Pb4Fe3InO4(BO3)4 (P-1) was studied in r²SCAN+U+rVV10, where its density ρ equals 6.55 g/cm3 and its energy above the convex hull of competing phases equals 7 meV atom⁻¹.

Within DFT (r2SCAN), the iron tin silicide Fe3SnSi (P4/nmm, tetragonal) is found to have an E_f of -0.10 eV/atom.

Within DFT (r2SCAN), the (100) surface of ClF5 (Cmc21) is found to have a specific surface energy of 0.03 J/m².

Within DFT (r2SCAN), CaMn2GeN4 (I-42m, tetragonal) is found to have a V/N of 11.5 A^3/atom.

Within DFT (r2SCAN), the Ti-Mn-In compound Ti2MnIn (P4/mmm, tetragonal) is found to have a bulk modulus of 90 GPa.

Fe8NH (P4/mmm, tetragonal) was studied in DFT (r2SCAN), where its magnetization M equals 2.11 μB per atom.

CdMnO3 (R-3c) was studied in r²SCAN+U, where its V/N equals 10.3 A^3/atom.

ZnGa2SiO6 (Cmcm, orthorhombic) was studied in DFT (r2SCAN), where its V/N equals 10.0 A^3/atom.

The (116) surface plane of MgGeBi2 (I-42d, tetragonal) was studied in r²SCAN+rVV10, where its specific surface energy equals 0.49 J/m².

Within DFT (r2SCAN), the Y-Ni-Ru-Ir compound YNiRuIr (Cm, monoclinic) is found to have a density ρ of 11.26 g/cm3, a cohesive energy Ec of 6.00 eV/atom and a N(EF) of 0.831 per eV per atom.

Within DFT (r2SCAN), Mn3ReN4 (P-43m) is found to have a G-modulus of 43 GPa and a Young's modulus E of 117 GPa.

Within DFT (r2SCAN), Fe4GeSi3 (R3, rhombohedral) is found to have a magnetization M of 0.00 μB per atom.

the yttrium cobalt carbide YCoC (Cmcm, orthorhombic) was studied in PBEsol+DMFT at 600 K with a fixed double counting, where its smaller of the magnetic-ion shares of the valence and conduction band edge states in DMFT, taken as 0 when no gap exists or a wide band sets it equals 0.00 %.

Within r²SCAN+rVV10, the calcium magnesium telluride CaMg4Te5 (C2/m, monoclinic) (remark: the crystal is unstable) is found to have an energy required to release Te as the elemental solid of 1.96 eV per Te atom.

Within DFT (r2SCAN), LaF (lanthanum monofluoride) (P-3m1, trigonal) is found to have a calculated direct gap Eg^dir of 0.50 eV.

Within r²SCAN+U, the molybdenum oxide Mo8O21 (R-3m, rhombohedral) is found to have an E_f of -1.90 eV/atom.